Simulation summary

crystal & symmetry & functional & remark & result \\
\hline
monoclinic scandium tantalate & P2_1/c, no. 14 & GGA-PBEsol & - & hole mass (harmonic mean over directions) 2.722 m_e; shear modulus (Hill average) 101.3 GPa; Young's modulus (Hill average) 261.3 GPa; Poisson's ratio (Hill average) 0.290; longitudinal speed of sound in a polycrystal 7.094 km/s; transverse speed of sound in a polycrystal 3.857 km/s \\
tetragonal Pb6CdTe7 & I4/mmm, no. 139 & r2SCAN meta-GGA & - & hole mass (harmonic mean over directions) 0.219 m_e \\
stannite Ag2ZnGeS4 & - & GGA-PBEsol & - & hole mass (harmonic mean over directions) 0.242 m_e; shear modulus (Hill average) 21.83 GPa; Young's modulus (Hill average) 59.34 GPa; elastic constant C11 82.77 GPa; elastic constant C12 59.16 GPa \\
rhombohedral Li2PbSnCl6 & R3, no. 146 & r2SCAN meta-GGA & - & hole mass (harmonic mean over directions) 3.969 m_e \\
orthorhombic Ba4BiCl5 & Immm, no. 71 & vdW-DF-C09 & - & hole mass (harmonic mean over directions) 0.454 m_e \\
monoclinic ZnGePSb & Cc, no. 9 & GLLB-SC & - & hole mass (harmonic mean over directions) 0.114 m_e \\
monoclinic Ba2ZnO2I2 & C2/m, no. 12 & GGA-PBEsol & doubtful & hole mass (harmonic mean over directions) 1.107 m_e \\
monoclinic InGaAs2O8 & C2, no. 5 & r2SCAN meta-GGA & doubtful & hole mass (harmonic mean over directions) 3.863 m_e \\
BaSrAsI & R3m & HISS & doubtful & hole mass (harmonic mean over directions) 0.841 m_e \\
monoclinic MgZnZrTiN4 & P2/m, no. 10 & GGA-PBEsol & doubtful & hole mass (harmonic mean over directions) 0.741 m_e \\
Ag2TiSe3 & Imm2 & TPSS & doubtful & hole mass (harmonic mean over directions) 0.679 m_e \\
Mg3Zr2TiN6 & C2/m & r2SCAN-L & - & hole mass (harmonic mean over directions) 0.499 m_e; energy of mixing from MgTiN2 and MgZrN2 in the R-3m structure 21.42 meV/atom \\
monoclinic InSbSe3 & P2_1/m, no. 11 & HSE06+D3(BJ) & doubtful: the gap is so narrow that the bands may be inverted & hole mass (harmonic mean over directions) 0.529 m_e \\
orthorhombic OsSb4 & C222_1, no. 20 & GGA-PBEsol & - & hole mass (harmonic mean over directions) 0.712 m_e; shear modulus (Hill average) 52.38 GPa; Young's modulus (Hill average) 132.9 GPa; Poisson's ratio (Hill average) 0.268; longitudinal speed of sound in a polycrystal 4.309 km/s \\
orthorhombic PbCd3SeTe3 & Pmm2, no. 25 & EV93 & doubtful & hole mass (harmonic mean over directions) 1.676 m_e \\
orthorhombic Sr3PbO4 & Amm2, no. 38 & HSE06 hybrid DFT & - & hole mass (harmonic mean over directions) 0.289 m_e \\